Simulation summary

At the a model fitted to full electron-phonon transport (PBEsol, on bands fitted to HSE06's, with spin-orbit coupling) level, ZnSb2 (Pna21) (carriers: electrons) (remark: not converged) shows an optimized power factor S²σ for electron doping (directional mean, model calibrated on full matrix elements) of 33 μW/(cm K²).